DFT results

Crystal & Space group & Theory & Remark & Highest optical phonon frequency at Γ [cm-1] \\
\hline
orthorhombic P$_3$Cl & #36 & DFT-LDA & without LO-TO splitting & 470 \\